DFT results

r2SCAN+rVV10//rev-vdW-DF2 run on reaction Ir(CH2CHCHCH2)(Cp)* → Ir(CH2CHCHCH)(Cp)* + H* on Ir(100) (remark: this method puts whole depositions too far uphill) finished: reaction energy for separately adsorbed reactants and products = -4.10 eV
RPBE//rev-vdW-DF2 run on the reaction Al(CH3)3* → Al(CH3)2* + CH3* on Al-terminated RuAl(100) precovered with 6.5 CH3 per nm², 1.07 nm² cell (remark: this method puts whole depositions too far uphill; the layer rearranges into a higher form than its reference, and a lower one may exist; an adsorbed state may be short-lived) finished: reaction energy for separately adsorbed reactants and products = 1.45 eV